RhAg8 (#139) was studied in DFT (r2SCAN), where its avg. Im ε_inter for λ from 800 to 2500 nm equals 33.
CdMn(CO3)2 (#148) was studied in r2SCAN+U, where its nearest-neighbour C–O distance equals 1.29 Å, its nearest-neighbour Mn–O distance equals 2.19 Å and its nearest-neighbour Cd–O distance equals 2.31 Å.